Simulation summary

At the LDA+U level, Cu₃SrS₄ (space group Cmmm, no. 65) shows a N(E) within ~0.4 eV of EF of 0.331 states/eV per atom.